First-principles data

r2SCAN-D4/SMD//B3LYP-D4 gives the aqueous cleavage of the Ti-N bond of Ti(NH2)3-NHTi(NH2)3 (a cluster model of a nitrogen-rich nitride of Ti) by H2O2 (keeping its O-O bond) (3 additional explicit water molecules, 1 M etchant, pathway in which the metal first binds the incoming group) (remark: this method missed its lab check; another path, with a much lower barrier, may be taken instead; the metal has fewer neighbors than in many solids, so may react far more easily than its film; the metal may hold too few waters; ωB97M-V's barriers on metals are below measured ones; forms with a further bridge, which can be much lower, were left out) a ΔG‡ at 25 °C (maximum rise in G from the reactants or any prior minimum) of 37.0 kJ/mol and a log10(k_Eyring/s⁻¹) per bond at 25 °C with 1 mol/L etchant of 6.3.

PBE0-D3(BJ)/SMD//B3LYP-D4 predicts that the aqueous oxidation of the Si-Si bond of SiH3-SiH3 (a cluster model of silicon) by H2O2 with HF (1 mol dm⁻³ preassociated etchant, 3 further water molecules treated explicitly, oxidation in one elementary step) (remark: this method missed its lab check) has a ΔG‡ at 25 °C (maximum rise in G from the reactants or any prior minimum) of 117.1 kJ/mol and a log10 k (Eyring, per bond, k in s⁻¹, 25 °C, 1 M preassociated etchant) of -7.7.

ωB97M-V/SMD//B3LYP-D4 predicts that the aqueous cleavage of the Al-O bond of Al(OH)2(H2O)-OAl(OH)2(H2O) (a cluster model of Al2O3) by oxalic acid (3 additional explicit water molecules, 1 M etchant, pathway in which the metal first binds the incoming group) (remark: this method missed its lab check; the metal has fewer neighbors than in many solids, so may react far more easily than its film; the metal may hold too few waters; ωB97M-V's barriers on metals are below measured ones; forms with a further bridge, which can be much lower, were left out) has a ΔG‡ at 25 °C (maximum rise in G from the reactants or any prior minimum) of 78.7 kJ/mol and a log10(k_Eyring/s⁻¹) per bond at 25 °C with 1 mol/L etchant of -1.0.

LC-ωPBE-D3(BJ)/SMD//B3LYP-D4 predicts that the aqueous cleavage of the Si-O bond of SiF3-OSi(OH)3 (a cluster model of SiO2) by two HF (3 further explicit waters, etchant at 1 mol/L, its parts already together, associative path) (remark: this method missed its lab check) has a ΔG‡ at 25 °C (maximum rise in G from the reactants or any prior minimum) of 40.6 kJ/mol and a log10 k (Eyring, per bond, k in s⁻¹, 25 °C, 1 M preassociated etchant) of 5.7.

PBE0-D3(BJ)/SMD//B3LYP-D4 predicts that the aqueous cleavage of the Si-N bond of Si(NH2)3-NHSi(NH2)3 (a cluster model of silicon nitride) by H3PO4 (3 further explicit waters, etchant at 1 mol/L, associative path) (remark: this method missed its lab check; probably overstates the barrier, as another protonated group would leave first; ωB97M-V's Si-N barriers are far below those from measured etch rates) has a ΔG‡ at 25 °C (maximum rise in G from the reactants or any prior minimum) of 26.4 kJ/mol and a log10(k_Eyring/s⁻¹) per bond at 25 °C with 1 mol/L etchant of 8.2.

ωB97M-V/SMD//B3LYP-D4 predicts that the aqueous cleavage of the Si-O bond of Si(CH3)3-OSi(OH)3 (a cluster model of a silylated oxide or low-k film) by H2O2 (keeping its O-O bond) (associative pathway, 3 additional explicit waters, etchant concentration 1 mol/L) (remark: this method missed its lab check) has a ΔG‡ at 25 °C (maximum rise in G from the reactants or any prior minimum) of 136.7 kJ/mol, a log10(k_Eyring/s⁻¹) per bond at 25 °C with 1 mol/L etchant of -11.2 and a log_10 of the per-bond second-order Eyring rate constant (M⁻¹ s⁻¹) at 25 °C in the dilute limit of -11.2.

r2SCAN-D4/SMD//B3LYP-D4 predicts that OH⁻-induced splitting of GaF₂(H₂O)-OGa(OH)₂(H₂O) (Ga₂O₃ model cluster) at its Ga–O bond under aqueous conditions (3 extra explicit H2O, [etchant] = 1 M, hydrolysis pathway) (remark: this method missed its lab check; the metal has fewer neighbors than in many solids, so may react far more easily than its film; the metal may hold too few waters; ωB97M-V's barriers on metals are below measured ones; forms with a further bridge, which can be much lower, were left out) has a ΔG‡ at 25 °C (maximum rise in G from the reactants or any prior minimum) of 28.9 kJ/mol and a log10(k_Eyring/s⁻¹) per bond at 25 °C with 1 mol/L etchant of 7.7.

ωB97M-V/SMD//B3LYP-D4 predicts that the aqueous cleavage of the Si-Ge bond of SiH-Ge at a corner of a ten-atom cage cut from silicon and capped with H, as on a (111) face, with Si elsewhere (a cluster model of SiGe) by OH⁻ (explicit solvation by 3 extra waters, 1 molar etchant, direct channel, not via an adduct) (remark: this method missed its lab check; ωB97M-V's barriers for Ge and SiGe are far above those from measured etch rates) has a ΔG‡ at 25 °C (maximum rise in G from the reactants or any prior minimum) of 52.7 kJ/mol, a log10(k_Eyring/s⁻¹) per bond at 25 °C with 1 mol/L etchant of 3.6 and a log_10 of the per-bond second-order Eyring rate constant (M⁻¹ s⁻¹) at 25 °C in the dilute limit of 3.6.

ωB97M-V/SMD//B3LYP-D4 predicts that Hf-N bond breaking by aqueous HCl etchant on surface-oxidized Hf nitride (surface cluster model Hf(OH)₃-NH₂) (3 extra explicit H2O, [preassociated etchant] = 1 M, via initial coordination of the entering group to the metal) (remark: this method missed its lab check; the metal has fewer neighbors than in many solids, so may react far more easily than its film; the metal may hold too few waters; ωB97M-V's barriers on metals are below measured ones) has a ΔG‡ at 25 °C (maximum rise in G from the reactants or any prior minimum) of 64.5 kJ/mol and a log10 k (Eyring, per bond, k in s⁻¹, 25 °C, 1 M preassociated etchant) of 1.5.

LC-ωPBE-D3(BJ)/SMD//B3LYP-D4 gives the aqueous cleavage of the Si-O bond of Si(OH)2F-OSi(OH)3 (a cluster model of SiO2) by HF (3 further explicit waters, etchant at 1 mol/L, associative path) (remark: this method missed its lab check) a ΔG‡ at 25 °C (maximum rise in G from the reactants or any prior minimum) of 44.8 kJ/mol and a log10(k_Eyring/s⁻¹) per bond at 25 °C with 1 mol/L etchant of 4.9.

ωB97M-V/SMD//B3LYP-D4 gives the aqueous cleavage of the B-N bond of B(OH)2-NHB(NH2)2 (a cluster model of boron nitride) by OH⁻ (associative pathway, 3 additional explicit waters, etchant concentration 1 mol/L) (remark: this method missed its lab check) a ΔG‡ at 25 °C (maximum rise in G from the reactants or any prior minimum) of 62.3 kJ/mol, a log10(k_Eyring/s⁻¹) per bond at 25 °C with 1 mol/L etchant of 1.9 and a log_10 of the per-bond second-order Eyring rate constant (M⁻¹ s⁻¹) at 25 °C in the dilute limit of 1.9.

PBE0-D3(BJ)/SMD//B3LYP-D4 gives the aqueous cleavage of the Si-O bond of Si(OH)3-OSiH3 (a cluster model of SiO2) by water (3 further explicit waters, in pure water, associative path) (remark: this method missed its lab check) a ΔG‡ at 25 °C (maximum rise in G from the reactants or any prior minimum) of 79.7 kJ/mol and a base-10 logarithm of the per-bond Eyring rate (s⁻¹) in neat water at 25 °C of -1.2.

LC-ωPBE-D3(BJ)/SMD//B3LYP-D4 gives water attack on cluster-modeled SiGeSn (SiF₃-SnH₃) with Si-Sn bond rupture in aqueous solution (microsolvated by 3 additional waters, in pure water, associative channel) (remark: this method missed its lab check) a ΔG‡ at 25 °C (maximum rise in G from the reactants or any prior minimum) of 71.3 kJ/mol and a base-10 logarithm of the per-bond Eyring rate (s⁻¹) in neat water at 25 °C of 0.3.

ωB97M-V/C-PCM//B3LYP-D4 gives the aqueous cleavage of the In-O bond of In(OH)2(H2O)-OSn(OH)3 (a cluster model of an oxide of In, Ga, Zn or Sn, such as IGZO or ITO) by HF2⁻ (3 additional explicit water molecules, 1 M etchant, pathway in which the metal first binds the incoming group) (remark: this method missed its lab check; rough, as its top isn't a saddle; the metal has fewer neighbors than in many solids, so may react far more easily than its film; the metal may hold too few waters; ωB97M-V's barriers on metals are below measured ones; forms with a further bridge, which can be much lower, were left out) a ΔG‡ at 25 °C (maximum rise in G from the reactants or any prior minimum) of 37.3 kJ/mol and a log10(k_Eyring/s⁻¹) per bond at 25 °C with 1 mol/L etchant of 6.3.

ωB97M-V/SMD//B3LYP-D4 gives Al-N bond breaking by HBr(aq) in AlN modeled as an Al(OH)₂(H₂O)-NHAl(OH)₂(H₂O) cluster (adduct-free direct pathway, 1 M etchant as a preformed complex, 3 added explicit waters) (remark: this method missed its lab check; the metal has fewer neighbors than in many solids, so may react far more easily than its film; the metal may hold too few waters; ωB97M-V's barriers on metals are below measured ones; forms with a further bridge, which can be much lower, were left out) a ΔG‡ at 25 °C (maximum rise in G from the reactants or any prior minimum) of 67.9 kJ/mol and a log10 k (Eyring, per bond, k in s⁻¹, 25 °C, 1 M preassociated etchant) of 0.9.

ωB97M-V/SMD//B3LYP-D4 gives the aqueous oxidation of the Si-Si bond of Si(SiH3)(NH2)(OH)-SiH3 (a cluster model of silicon with nitrogen) by H2O2 (multistep oxidation in 1 M etchant with 3 extra explicit solvent waters) (remark: this method missed its lab check) a ΔG‡ at 25 °C (maximum rise in G from the reactants or any prior minimum) of 68.9 kJ/mol, a log10(k_Eyring/s⁻¹) per bond at 25 °C with 1 mol/L etchant of 0.7 and a log_10 of the per-bond second-order Eyring rate constant (M⁻¹ s⁻¹) at 25 °C in the dilute limit of 0.7.

ωB97M-V/C-PCM//B3LYP-D4 predicts that rupture of the In–O bond of In(OH)₂(H₂O)-OIn(OH)₂(H₂O) (a molecular model of In₂O₃) on attack by acetic acid in water (3 additional explicit water molecules, 1 M etchant, pathway in which the metal first binds the incoming group) (remark: this method missed its lab check; the metal has fewer neighbors than in many solids, so may react far more easily than its film; the metal may hold too few waters; ωB97M-V's barriers on metals are below measured ones; forms with a further bridge, which can be much lower, were left out) has a largest free energy barrier at 25 °C measured from the reactants or any preceding on- or off-pathway minimum of 44.7 kJ/mol and a log10(k_Eyring/s⁻¹) per bond at 25 °C with 1 mol/L etchant of 5.0.

ωB97M-V/SMD//B3LYP-D4 predicts that the aqueous cleavage of the Si-O bond of Si(SiH3)3-OH (a cluster model of silicon) by HF2⁻ (plus 3 explicit H2O, etchant conc. 1 M, proceeding directly with no adduct on a path other than the lowest found) (remark: this method missed its lab check) has a ΔG‡ at 25 °C (maximum rise in G from the reactants or any prior minimum) of 58.4 kJ/mol.

LC-ωPBE-D3(BJ)/SMD//B3LYP-D4 gives the aqueous cleavage of the Si-O bond of Si(CH3)3-OSiH3 (a cluster model of a low-k organosilicate) by acetic acid (plus 3 explicit H2O, etchant conc. 1 M, proceeding directly with no adduct on a path other than the lowest found) (remark: this method missed its lab check) a ΔG‡ at 25 °C (maximum rise in G from the reactants or any prior minimum) of 119.3 kJ/mol.

LC-ωPBE-D3(BJ)/SMD//B3LYP-D4 predicts that the aqueous cleavage of the Ge-Ge bond of GeH2(GeH3)-GeH3 (a cluster model of germanium) by H3PO4 (3 further explicit waters, etchant at 1 mol/L, an alternative to the lowest path found, direct path with no adduct) (remark: this method missed its lab check; ωB97M-V's barriers for Ge and SiGe are far above those from measured etch rates) has a ΔG‡ at 25 °C (maximum rise in G from the reactants or any prior minimum) of 179.3 kJ/mol.

DLPNO-CCSD(T)/CBS//B3LYP-D4 plus ωB97M-V/SMD solvation gives the aqueous cleavage of the Ga-P bond of Ga(OH)2(H2O)-PH2 (a cluster model of GaP) by acid hydrolysis with H3O⁺ (1 further explicit water, etchant at 1 mol/L, hydrolysis) (remark: this method missed its lab check; the metal has fewer neighbors than in many solids, so may react far more easily than its film; the metal may hold too few waters; with so few waters the separated reactants lie too high, so the etchant seems too reactive; ωB97M-V's barriers on metals are below measured ones) a ΔG‡ at 25 °C (maximum rise in G from the reactants or any prior minimum) of 62.8 kJ/mol and a log10(k_Eyring/s⁻¹) per bond at 25 °C with 1 mol/L etchant of 1.8.

LC-ωPBE-D3(BJ)/SMD//B3LYP-D4 predicts that the aqueous cleavage of the Si-N bond of Si(NH2)2(OH)-N(SiH3)2 (a cluster model of silicon nitride) by HF (3 further explicit waters, etchant at 1 mol/L, an alternative to the lowest path found, associative path) (remark: this method missed its lab check; ωB97M-V's Si-N barriers are far below those from measured etch rates) has a ΔG‡ at 25 °C (maximum rise in G from the reactants or any prior minimum) of 87.6 kJ/mol.

r2SCAN-D4/SMD//B3LYP-D4 gives the aqueous oxidation of the Si-Si bond of SiH3-SiH3 (a cluster model of silicon) by HO2⁻ (3 additional explicit water molecules, 1 M etchant, stepwise oxidation, alternative to the lowest pathway found) (remark: this method missed its lab check) a ΔG‡ at 25 °C (maximum rise in G from the reactants or any prior minimum) of 30.2 kJ/mol.

ωB97M-V/C-PCM//B3LYP-D4 gives the H₃PO₄-aided reaction of Si(NH₂)(OH)₂-N(SiH₃)₂ (SiN cluster model) with liquid water to break the Si-N bond (associative pathway, 3 additional explicit waters, etchant concentration 1 mol/L) (remark: this method missed its lab check; ωB97M-V's Si-N barriers are far below those from measured etch rates) a ΔG‡ at 25 °C (maximum rise in G from the reactants or any prior minimum) of 31.4 kJ/mol and a log10(k_Eyring/s⁻¹) per bond at 25 °C with 1 mol/L etchant of 7.3.

LC-ωPBE-D3(BJ)/SMD//B3LYP-D4 gives aq. Br₂ oxidation of Al(OH)₂(H₂O)-SbH₂ (Al-Sb bond, AlSb cluster model) (one-step oxidation, [etchant] = 1 M, 3 extra explicit H2O) (remark: this method missed its lab check; the metal has fewer neighbors than in many solids, so may react far more easily than its film; the metal may hold too few waters; ωB97M-V's barriers on metals are below measured ones) a ΔG‡ at 25 °C (maximum rise in G from the reactants or any prior minimum) of 36.5 kJ/mol and a log10(k_Eyring/s⁻¹) per bond at 25 °C with 1 mol/L etchant of 6.4.

LC-ωPBE-D3(BJ)/SMD//B3LYP-D4 predicts that fluorinated SiO₂ Si-F scission by H2O with HF as the assisting species (Si(OSiH₃)₃-F cluster, aq.) (associative pathway, 3 additional explicit waters, etchant concentration 1 mol/L) (remark: this method missed its lab check) has a ΔG‡ at 25 °C (maximum rise in G from the reactants or any prior minimum) of 82.5 kJ/mol and a log10(k_Eyring/s⁻¹) per bond at 25 °C with 1 mol/L etchant of -1.7.

LC-ωPBE-D3(BJ)/SMD//B3LYP-D4 predicts that the aqueous cleavage of the Ge-F bond of [GeF5-F]²⁻ by water (helped by HF) (reactants plus 3 explicit H2O, etchant conc. 1 M, dissociative mechanism) (remark: this method missed its lab check; continuum solvation is poor at so high a charge) has a ΔG‡ at 25 °C (maximum rise in G from the reactants or any prior minimum) of 87.4 kJ/mol and a log10(k_Eyring/s⁻¹) per bond at 25 °C with 1 mol/L etchant of -2.5.

r2SCAN-D4/SMD//B3LYP-D4 predicts that Si–N scission by H₃PO₄(aq) at Si(NH₂)₂-NH in cyclo-Si(NH₂)₂NH(SiH₂NH) (Si3N4 cluster model) (associative pathway, 3 additional explicit waters, etchant concentration 1 mol/L) (remark: this method missed its lab check; ωB97M-V's Si-N barriers are far below those from measured etch rates) has a ΔG‡ at 25 °C (maximum rise in G from the reactants or any prior minimum) of 15.0 kJ/mol and a log10(k_Eyring/s⁻¹) per bond at 25 °C with 1 mol/L etchant of 10.2.

ωB97M-V/C-PCM//B3LYP-D4 predicts that Si(OH)₃–CH₃ + NH₂O⁻(aq) (Si–C cleavage, low-k SiCOH cluster model) (associative pathway, 3 additional explicit waters, etchant concentration 1 mol/L) (remark: this method missed its lab check; B3LYP-D4 and ωB97M-V disagree, so the saddle may be misplaced) has a ΔG‡ at 25 °C (maximum rise in G from the reactants or any prior minimum) of 139.3 kJ/mol and a log10(k_Eyring/s⁻¹) per bond at 25 °C with 1 mol/L etchant of -11.6.

LC-ωPBE-D3(BJ)/SMD//B3LYP-D4 gives aqueous Sn-O scission with the HF/H₃O⁺ pair as the etchant (Sn(OH)₂F-OSn(OH)₃ cluster for SnO₂) (pathway via initial coordination of the entering group to the metal, an alternative to the lowest one located, 3 additional explicit waters, preassembled etchant at 1 mol/L) (remark: this method missed its lab check; the vibrations don't confirm a saddle; the metal has fewer neighbors than in many solids, so may react far more easily than its film; the metal may hold too few waters; ωB97M-V's barriers on metals are below measured ones; forms with a further bridge, which can be much lower, were left out) a ΔG‡ at 25 °C (maximum rise in G from the reactants or any prior minimum) of 69.5 kJ/mol.

PBE0-D3(BJ)/SMD//B3LYP-D4 gives the aqueous cleavage of the Hf-O bond of Hf(OH)3-OAl(OH)2(H2O) (a cluster model of doped or mixed HfO2) by H2O2 (keeping its O-O bond) (3 further explicit waters, etchant at 1 mol/L, a path on which the metal first binds the new group) (remark: this method missed its lab check; the metal has fewer neighbors than in many solids, so may react far more easily than its film; the metal may hold too few waters; ωB97M-V's barriers on metals are below measured ones; forms with a further bridge, which can be much lower, were left out) a ΔG‡ at 25 °C (maximum rise in G from the reactants or any prior minimum) of 42.2 kJ/mol and a log10(k_Eyring/s⁻¹) per bond at 25 °C with 1 mol/L etchant of 5.4.

ωB97M-V/SMD//B3LYP-D4 gives the H₃PO₄-aided reaction of Si(NH₂)₂F-NH₂ (SiN cluster model) with liquid water to break the Si-N bond (associative pathway, 3 additional explicit waters, etchant concentration 1 mol/L) (remark: this method missed its lab check; ωB97M-V's Si-N barriers are far below those from measured etch rates) a largest free energy barrier at 25 °C measured from the reactants or any preceding on- or off-pathway minimum of 99.4 kJ/mol and a log10(k_Eyring/s⁻¹) per bond at 25 °C with 1 mol/L etchant of -4.6.